We ran DFT (r2SCAN) on SrAuCuSi2 in I-4m2 (-0.8% uniaxial strain along [001]) and found that its average transverse strain is 0.276 %. We ran DFT (r2SCAN) on Cs2HgGeSe4 in #121 (-3.6% uniaxial strain along [110]) and found that its average transverse strain is 1.270 %. When ordered Ge0.5Si0.5O2 in #109 (+2% uniaxial strain along [110]) is calculated with DFT (r2SCAN), the average transverse strain is -0.596 %. When SbSO in I4/mmm (-2% uniaxial strain along [110]) is calculated with DFT (r2SCAN), the average transverse strain is 0.459 %.